Formula & System & Method & Remark & Result \\
\hline
adsorbate-free amorphous HfO$_2$ & reaction [C6H5N]H* + Hf(NMe2)4 → [C6H5N]Hf(NMe2)3* + HNMe2 (Hf(NMe2)4 = tetrakis(dimethylamido)hafnium) at a full inhibitor layer of aniline (bound by aniline → C6H6N* + H*; 1.7 per nm²), less one molecule per cell,, 1.19 nm² cell, gas at 10 Pa & transition-state theory on ωB97M-V//r2SCAN+rVV10 & not checked against measurements; one patch of a glass that a learned potential made; the reference layer relaxed to a lower form; with estimated vibrations & log10 of the rate constant of the reaction from the adsorbed state in s⁻¹ (250 °C) -0.3 \\
clean tungsten (110) surface & H2O adsorbed on a full inhibitor layer of C6H6 (bound by C6H6 → C6H5* + ½ H2; 2.7 per nm²), 1.48 nm² cell & RPBE//r2SCAN+rVV10 & r2SCAN+rVV10 missed its lab check on layers' densities and losses; includes a rearrangement of the surface & molecular adsorption energy (negative if bound) 0.46 eV \\
bare TiN(100) surface & reaction Mo(cht)(CO)3 → C10H7MoO3* + H* (by C-H scission, on the surface's metal atoms; Mo(cht)(CO)3 = tricarbonyl(cycloheptatriene)molybdenum) at a full inhibitor layer of ethanol (bound by EtOH → C2H5O* + ½ H2; 6.7 per nm²), less one molecule per cell,, 1.78 nm² cell & r2SCAN+rVV10 & - & Bader charge of the reacting Ti atom at the transition state 1.90 e; Bader charge of the reacting C atom at the transition state -0.01 e; Bader charge of the reacting H atom at the transition state -0.37 e \\
methylated amorphous SiO$_2$ with 2.8 Si-CH$_3$/nm² and 1.4 OH/nm² (model of SiOCH) & Si(NCO)4 adsorbed, 1.45 nm² cell & r2SCAN+rVV10 & one patch of a glass that a learned potential made; the slab may have a lower form & change in the cell's dipole moment on adsorption (positive if its positive end points outward) -0.04 e Å; zero-point correction to the adsorption energy 0.05 eV; harmonic entropy of adsorption (250 °C, 1 bar) -220 J/(mol K) \\